DFT results

[HSE06] alpha-Al2O3 in R-3c, vacant O site next to Al-site Y, spin magnetic moments of 0 and 1 μB in charge states +2 and +1, respectively, metastable in charge state +1 (remark: such values missed their lab check): lattice relaxation energy in charge state +2, starting from the relaxed structure of charge state +1 = 1.46 eV, S (q = +2, from the q = +1 geometry) = 22, effective phonon frequency ħΩ for charge state +2 in the +2/+1 configuration coordinate diagram = 57 meV, lattice relaxation energy in charge state +1, starting from the relaxed structure of charge state +2 = 1.46 eV, S (q = +1, from the q = +2 geometry) = 22, effective phonon frequency ħΩ for charge state +1 in the +2/+1 configuration coordinate diagram = 58 meV
[DD-PBE0 on HSE06 geometries] rutile TiO2, Ti-site Os, charge +1, spin 3/2, about D2h symmetry, nucleus: Os with 6 O at 1.94 to 1.96 Å, part of the defect and with the most spin (remark: transition-metal guests' couplings missed their lab check; much of the isotropic part may be the PAW potential's error; the PAW potential made test molecules' isotropic parts too large; the orbital term is left out, and may be large; the isotropic part lacks core polarization): ¹⁸⁹Os isotropic hyperfine coupling constant = -291 MHz
[HSE06] zincblende ZnSe, interstitial Se, energetically preferred configuration in each charge state (remark: not checked against measurements): relaxation volume in charge state 0 = 29.2 Å3, minimum dE_f/dε over defect orientations for biaxial tensile strain in the (001) plane, charge state 0 = -152 meV/%, maximum dE_f/dε over defect orientations for biaxial tensile strain in the (001) plane, charge state 0 = -47 meV/%, lowest slope of formation energy vs. tensile strain among defect orientations, uniaxial stress along [110], charge 0 = -76 meV/%, dE_f/dε for uniaxial stress ∥ [110] (ε > 0 in tension, q = 0, max. over orientations) = -24 meV/%
[r2SCAN+rVV10] amorphous SiO2 with 4.1 OH per nm², band of the bend of OH bonded to Si (mixed with the rock of CH3 bonded to C; rock of CH3 bonded to N; the highest in wavenumber of 3 such; 2 modes per cell) at the reacting site before the step (O)2Hf(NEtMe)2* + H2O → (O)2Hf(NEtMe)(OH)* + HNEtMe (earlier: Hf(NEtMe)4 binds at O-H and loses NEtMe as HNEtMe, then the grafted group loses NEtMe as HNEtMe to another O-H), 1.5 nm² cell (remark: one small patch, and a learned potential made the glass): relative contribution of the named vibration to the band = 35 %